CoPt9Cu2 (P4/mmm); DFT-r2SCAN; modulus of the Co atomic spin moment with SO coupling: 2.30 μ_B
Ni3S2 (P-421m, No. 113); DFT-r2SCAN; resistivity–mean free path product along the worst axis: 27.8 ×10⁻¹⁶ Ω m²; transport spin polarisation: 7 %
ScGa3 (P63/mmc); DFT-r2SCAN; perceptual lightness L*: 85; a* value: -3; CIELAB yellow-blue coordinate b*: 1; C*: 3
Rh6MoMg5 (Immm, No. 71); DFT-r2SCAN; average Bader volume of Mg: 5.1 Å^3; average Bader volume of Mo: 13.8 Å^3; average Bader volume of Rh: 22.9 Å^3
HfBiSbO6 (P-31c, No. 163); DFT-HSE06; computed bandgap: 3.49 eV
Nb2Pd2Pt (Immm); DFT-r2SCAN (remark: metallic, and in good metals electrons carry most of the heat); Pugh ratio (K/G): 2.51; longitudinal wave speed cL: 5.29 km s⁻¹; transverse acoustic velocity: 2.70 km s⁻¹; Debye velocity: 3.02 km s⁻¹; Debye temperature TD: 358 K; theoretical minimum κL: 0.94 W/m-K
Zn3Zr2 (P4/mbm, No. 127); DFT-r2SCAN; ε2 at 0.5 eV excluding the intraband (Drude) term: 69; ε2 at 0.75 eV excluding the intraband (Drude) term: 41; ε2 at 1 eV excluding the intraband (Drude) term: 41; ε2 at 1.25 eV excluding the intraband (Drude) term: 37; ε2 at 1.5 eV excluding the intraband (Drude) term: 35; ε2 at 2 eV excluding the intraband (Drude) term: 26
Pd3CaSb (Imma, No. 74); DFT-r2SCAN; minimum palladium–antimony bond distance d_min: 2.60 Å; minimum calcium–palladium bond distance d_min: 2.88 Å
Zn6Ca5 (Cmmm, No. 65); DFT-r2SCAN; volume-normalized absorption cross section of a small nanosphere in water (400–700 nm): 40 μm²/μm³; volume-normalized absorption cross section of a small nanosphere in water (700–1350 nm): 4.1 μm²/μm³
Cr2MnZnN (Amm2); DFT-r2SCAN; cell volume per atom: 12.5 Å^3/atom
InBa8Ge2 (C2/m, No. 12); DFT-r2SCAN; C46: -2.0 GPa
USrLi2F8 (I-4, No. 82); DFT-HSE06; max abs(m) in U atomic spheres: 1.70 μ_B
AgMg2Y (Cmcm, No. 63); DFT-r2SCAN; yttrium electric field gradient (Vzz): 3.86 ×10²¹ V/m²; quadrupole asymmetry parameter for yttrium: 0.32; magnesium electric field gradient (Vzz): -0.67 ×10²¹ V/m²; quadrupole asymmetry parameter for magnesium: 0.61; magnitude of CQ(Mg): 3.23 MHz; highest zero-field quadrupole resonance frequency of the Mg nuclei: 0.911 MHz
Ga5Ac3PbO14 (P321, No. 150); DFT-r2SCAN; computed smallest direct band-gap energy Eg,dir: 3.13 eV; computed energy gap including spin-orbit interaction: 3.02 eV
Ta3LiO8 (P21/c, No. 14); DFT-r2SCAN; bulk elastic modulus: 120 GPa
Ag4La3Ca (P4/mmm, No. 123); DFT-r2SCAN; bare conduction-electron plasma energy Ep: 4.00 eV; lowest plasmon energy: 10.42 eV; localized surface plasmon resonance quality factor −ε1/ε2 at 633 nm: 0.27; solar absorptance αs (opaque): 40 %; VLT (10 nm film): 40 %; width of the photon-energy range with hyperbolic dispersion: 0.00 eV